DFT results

crystal  symmetry  case  functional  remark  result  observed
La4S4TeSe  C2/m  -  DFT-r2SCAN  -  orientationally averaged electronic relative permittivity ε_r,∞ 5.367; directionally averaged long-wavelength refractive index 2.317  -
strontium tin oxide  R-3c  -  DFT-r2SCAN  -  orientationally averaged electronic relative permittivity ε_r,∞ 3.964; directionally averaged long-wavelength refractive index 1.991; Δn (n_e − n_o) -0.024  -
CdNaRbS2  I-4m2  -  EV93  -  orientationally averaged electronic relative permittivity ε_r,∞ 4.017; directionally averaged long-wavelength refractive index 2.004  -
Zn2HgBeMg2Te6  C2  -  DFT-r2SCAN  -  orientationally averaged electronic relative permittivity ε_r,∞ 7.237; directionally averaged long-wavelength refractive index 2.690  -
Na2Li2SnO4  C2/m  +1.5% uniaxial strain along [100]  r2SCAN+D3(BJ)  -  orientationally averaged electronic relative permittivity ε_r,∞ 2.944; directionally averaged long-wavelength refractive index 1.716  -
InSrCsI6  P312  -  PBEsol+D3(BJ)  -  orientationally averaged electronic relative permittivity ε_r,∞ 3.369; directionally averaged long-wavelength refractive index 1.835  -
Be2Cs2BrCl5  Cm  -  DFT-PBEsol  -  orientationally averaged electronic relative permittivity ε_r,∞ 2.737; directionally averaged long-wavelength refractive index 1.654  -
cubic perovskite caesium magnesium chloride  -  -  DFT (LDA)  -  orientationally averaged electronic relative permittivity ε_r,∞ 3.217; directionally averaged long-wavelength refractive index 1.794; Δn (n_e − n_o) 0.000  -
Bi2CdCaS4Br2  C2/m  -  DFT-r2SCAN  -  orientationally averaged electronic relative permittivity ε_r,∞ 6.494; directionally averaged long-wavelength refractive index 2.548  -
Al2SiSe  I-42d  -  DFT-PBEsol  doubtful  orientationally averaged electronic relative permittivity ε_r,∞ 10.58; directionally averaged long-wavelength refractive index 3.253  -
ZnHg2Be2S5  I-4m2  uniaxial [110] strain of -3.6%, laterally clamped  DFT-PBEsol  doubtful  orientationally averaged electronic relative permittivity ε_r,∞ 7.436; directionally averaged long-wavelength refractive index 2.727  -
PbSi4C5  Imm2  -  DFT-PBEsol  doubtful  orientationally averaged electronic relative permittivity ε_r,∞ 8.579; mean phonon thermal conductivity κ_ph at a temperature of 300 K 108.4 W/m·K; isotopically pure lattice thermal conductivity κ_pure at room temperature, averaged over x, y and z 116.4 W/m·K; directionally averaged long-wavelength refractive index 2.929  -
AuKRbAs  Ama2  external pressure of 3 GPa  DFT-PBEsol  doubtful  orientationally averaged electronic relative permittivity ε_r,∞ 8.298; directionally averaged long-wavelength refractive index 2.881  -
BiIn2Pt4Ti4Sb  I-4  under uniaxial strain of +4.5% in the [110] direction  DFT-PBEsol  doubtful  orientationally averaged electronic relative permittivity ε_r,∞ 23.06; directionally averaged long-wavelength refractive index 4.802  -
BaGaNbO5  C2/c  -  DFT-r2SCAN  -  orientationally averaged electronic relative permittivity ε_r,∞ 4.308; directionally averaged long-wavelength refractive index 2.075  -
Al5As2Sb3  Imm2  -  DFT-PBEsol  doubtful  orientationally averaged electronic relative permittivity ε_r,∞ 11.22; directionally averaged long-wavelength refractive index 3.350  -
Ga4Te3Se3  P1  external pressure of 2 GPa  DFT-PBEsol  doubtful  orientationally averaged electronic relative permittivity ε_r,∞ 10.58; directionally averaged long-wavelength refractive index 3.253  -
Ag3C3N3TeS2  Cm  -  DFT-PBEsol  doubtful: it relaxed to a cell whose proportions differ from the given one's by over 8%  orientationally averaged electronic relative permittivity ε_r,∞ 4.006; directionally averaged long-wavelength refractive index 2.002  -
TaLiNa2SSe3  Cm  -  DFT-r2SCAN  -  orientationally averaged electronic relative permittivity ε_r,∞ 2.602; directionally averaged long-wavelength refractive index 1.613  -
La2SeO5  Aem2  -  r2SCAN+D3(BJ)-ATM  -  orientationally averaged electronic relative permittivity ε_r,∞ 3.704; directionally averaged long-wavelength refractive index 1.925  -
MgCaSrPAs  Cmc2_1  -  r2SCAN+D3(BJ)  -  orientationally averaged electronic relative permittivity ε_r,∞ 7.348; directionally averaged long-wavelength refractive index 2.711  -
Al3Ga2As4P  R3m  -  DFT-PBEsol  doubtful  orientationally averaged electronic relative permittivity ε_r,∞ 10.69; mean phonon thermal conductivity κ_ph at a temperature of 300 K 27.51 W/m·K; lattice thermal conductivity perpendicular to the c axis at room temperature 32.89 W/m·K; c-axis phonon thermal conductivity κ_ph at room temperature 16.75 W/m·K; isotopically pure lattice thermal conductivity κ_pure at room temperature, averaged over x, y and z 27.75 W/m·K; directionally averaged long-wavelength refractive index 3.270  -
HfBa2S4  I4/mmm  -  DFT-PBEsol  doubtful  orientationally averaged electronic relative permittivity ε_r,∞ 7.306; directionally averaged long-wavelength refractive index 2.703  -
bismuth orthoniobate  Cmc2_1  +2% (001) biaxial strain, out-of-plane dimension fixed  r2SCAN+D3(BJ)  -  orientationally averaged electronic relative permittivity ε_r,∞ 5.872; directionally averaged long-wavelength refractive index 2.423  -
Al3InSb4  Pmm2  under uniaxial strain of +1.6% in the [100] direction  DFT-PBEsol  doubtful  orientationally averaged electronic relative permittivity ε_r,∞ 13.18; directionally averaged long-wavelength refractive index 3.631  -
Ge2N2O  Cmc2_1  -  r2SCAN+D3(BJ)  -  orientationally averaged electronic relative permittivity ε_r,∞ 3.834; directionally averaged long-wavelength refractive index 1.958  Ge2N2O (phase not stated): refractive index 1.8 (film, GeO2 layer nitrided by long ammonia anneal)
Ga4CdP4S  R3m  -  HLE16  -  orientationally averaged electronic relative permittivity ε_r,∞ 7.503; directionally averaged long-wavelength refractive index 2.739  -
NbCoSi  F-43m  +1.5% uniaxial strain along [111]  DFT-PBEsol  doubtful  orientationally averaged electronic relative permittivity ε_r,∞ 22.63; mean phonon thermal conductivity κ_ph at a temperature of 300 K 36.27 W/m·K; lattice thermal conductivity perpendicular to the c axis at room temperature 36.64 W/m·K; c-axis phonon thermal conductivity κ_ph at room temperature 35.54 W/m·K; isotopically pure lattice thermal conductivity κ_pure at room temperature, averaged over x, y and z 36.48 W/m·K; directionally averaged long-wavelength refractive index 4.757  -
Mg4SeTe3  I-42m  (001) in-plane biaxial strain of -1.6%  r2SCAN+D4  -  orientationally averaged electronic relative permittivity ε_r,∞ 4.837; directionally averaged long-wavelength refractive index 2.199; Δn (n_e − n_o) 0.014  -
BiInK2I6  R-3  -  DFT-PBEsol  doubtful  orientationally averaged electronic relative permittivity ε_r,∞ 6.683; directionally averaged long-wavelength refractive index 2.585  -
Zn5Ca3O8  P3m1  -  DFT-PBEsol  doubtful  orientationally averaged electronic relative permittivity ε_r,∞ 4.395; mean phonon thermal conductivity κ_ph at a temperature of 300 K 7.439 W/m·K; lattice thermal conductivity perpendicular to the c axis at room temperature 9.417 W/m·K; c-axis phonon thermal conductivity κ_ph at room temperature 3.484 W/m·K; isotopically pure lattice thermal conductivity κ_pure at room temperature, averaged over x, y and z 7.601 W/m·K; directionally averaged long-wavelength refractive index 2.096  -
Ga2CdSe3Te  P1  -  r2SCAN+D3(BJ)-ATM  -  orientationally averaged electronic relative permittivity ε_r,∞ 7.068; directionally averaged long-wavelength refractive index 2.659  -